DFT results

Task: estimate the hybrid DFT (HSE06) result for the (11-20) surface of Sc2PBi (P63/mmc) (5.7 Å film).
Answer: calculated Eg (direct) 0.374 eV

Q: What does DFT (r2SCAN) give for Ba₄Ca₅Se₃Te₆ (C2) (remark: doubtful)?
A: The me* is 0.39 m0.

Q: What does DFT (r2SCAN) give for a (112̄0)-oriented Co₂Al₅ surface (R3̄m) (6.9 Å film) (remark: doubtful)?
A: The E_vac − EF is 4.24 eV.

Task: estimate the SevenNet-0 (machine-learned potential) result for a (112̄0)-oriented Y₂NO surface (R3̄m) (10.2 Å film).
Answer: γ_surf 1.23 J/m²

Task: estimate the MGGAC result for a neutral Co vacancy (8-fold site) in MnCo4Ga3 (R-3m) (32-atom cell) (remark: doubtful).
Answer: net spin magnetisation per cell 25.92 μ_B

Task: estimate the PET-OMat-S (machine-learned potential) result for Ag₃Br₂Cl₃ (Cm).
Answer: formation enthalpy -0.52 eV/atom

As measured, Co0.5Ni0.5 (alloy, fcc, Fm-3m) has a saturation moment per atom of 1.173 μB (298 K).
Q: What does rMGGAC give for L10 CoNi?
A: The net spin moment is 1.30 Bohr magnetons per atom.

Task: estimate the HSE03 result for a (010)-oriented Hf₂S₃ surface (C2/m) (21.2 Å film).
Answer: E_vac − EF 3.90 eV

Q: What does PET-OMat-S (machine-learned potential) give for KRbTiBrCl₅ (Imm2)?
A: The formation enthalpy is -1.92 eV/atom.

Q: What does DFT (LDA) give for Ba₄TeSeH₄ (Cmmm)?
A: The Debye temperature from elastic constants is 225.0 K.

Q: What does vdW-DF3-opt2 give for a Br substitutional on S (site 1 of 2) in SnHgS₂ (P3m1) (1 in 18) (remark: doubtful: it includes the strain energy of another functional's geometry)?
A: The substitution energy E_sub is -0.09 eV.

Task: estimate the r2SCAN+rVV10 result for Na₂PdH₆ (Fm3̄m).
Answer: reciprocal of the direction-averaged inverse hole effective mass 0.960 m0

Task: estimate the hybrid DFT (HSE06) result for a (112̄0)-oriented Sr₂AsI surface (R3̄m) (13.7 Å film).
Answer: γ_surf 0.63 J/m²

Task: estimate the MACE-MPA-0 (machine-learned potential) result for the (110) surface of RhPt3 (P4/mmm) (3.9 Å film).
Answer: γ_surf 2.03 J/m²

Q: What does DFT (PBEsol) give for a freestanding sheet of ZrCl?
A: The near-Fermi-level density of states (DOS, window half-width ≈ 0.4 eV) is 0.466 states/eV per atom.

Task: estimate the DFT (r2SCAN) result for a (0001)-oriented Ti₂Ni₂Zn₃ surface (R3̄m) (12.4 Å film).
Answer: E_vac − EF 4.40 eV

Task: estimate the DFT (PBEsol) result for a Pb substitutional on Hf (site 1 of 3) in Hf₅Zr₂N₇ (I4/mmm) (20% Pb).
Answer: near-Fermi-level density of states (DOS, window half-width ≈ 0.4 eV) 0.246 states/eV per atom

Q: What does DFT (r2SCAN) give for TiRuIrAl (F-43m)?
A: The reciprocal of the direction-averaged inverse hole effective mass is 0.184 m0.

Task: estimate the DFT (PBEsol) result for a neutral missing In atom in In₂BiTe (R3̄m) (28-atom cell, from the pure elements).
Answer: ΔEf 0.65 eV

Task: estimate the hybrid DFT (HSE06) result for a film, in (112̄0) orientation, of Ca₂AgAuAs₂ (about 9 Å thick, with Cu for the outermost Ag).
Answer: conduction band minimum below the vacuum level 3.25 eV

Task: estimate the MACE-MPA-0 (machine-learned potential) result for a Si substitutional on Sb (site 1 of 3) in In₂Ga₃AlSb₆ (P4̄m2) (1 in 12).
Answer: substitution energy E_sub 0.85 eV

Task: estimate the DFT (r2SCAN) result for a neutral Cu-on-Zn antisite (site 1 of 3) in TaCu4Zn5 (P4/mmm) (40-atom cell).
Answer: near-Fermi-level density of states (DOS, window half-width ≈ 0.4 eV) 0.286 states/eV per atom

Q: What does hybrid DFT (HSE06) give for AgCu₄Zn₅ (P4/mmm)?
A: The calculated band gap is 0.00 eV.

Q: What does DFT (r2SCAN) give for Au substituting for Fe in Hf2Fe3Pt (P63/mmc) (1 in 18) (remark: doubtful)?
A: The near-Fermi-level density of states (DOS, window half-width ≈ 0.4 eV) is 0.841 states/eV per atom, the spin polarisation near the Fermi level is -8.77 %, the net spin magnetisation per cell is 13.14 μ_B and the largest on-site spin moment is 2.632 μ_B.

Q: What does DFT (r2SCAN) give for the (11-20) surface of NbAuAl (P63/mmc) (4.4 Å film)?
A: The average nearest-neighbor distance is 2.804 angstrom, the geometric slab thickness excluding atomic radii is 2.684 angstrom and the shortest interatomic contact is 2.786 angstrom.

Q: What does DFT (r2SCAN) give for CaPt4Ag (F-43m) (remark: doubtful)?
A: The near-Fermi-level density of states (DOS, window half-width ≈ 0.4 eV) is 0.490 states/eV per atom.

Q: What does DFT (r2SCAN) give for Pt₇Ni (Fm3̄m)?
A: The a-axis length is 7.801 angstrom.

Q: What does hybrid DFT (HSE06) give for Ti₂RuAu (P4/mmm)?
A: The calculated band gap is 0.00 eV.

Task: estimate the DFT (r2SCAN) result for the (110) surface of MgIrAgIn (F-43m) (9.1 Å film).
Answer: γ_surf 1.08 J/m²

Q: What does mBEEF give for a (010)-oriented NbCo surface (Pnma) (7.9 Å film) (remark: doubtful: it includes the strain energy of another functional's geometry)?
A: The γ_surf is 2.62 J/m².

Task: estimate the hybrid DFT (HSE06) result for a Cd substitutional on Mn in VCr₂Mn (I4/mmm) (1 in 8).
Answer: near-Fermi-level density of states (DOS, window half-width ≈ 0.4 eV) 0.397 states/eV per atom

Task: estimate the HISS result for a neutral missing La atom in LaPt₄Zn (F4̄3m) (24-atom cell).
Answer: near-Fermi-level density of states (DOS, window half-width ≈ 0.4 eV) 0.495 states/eV per atom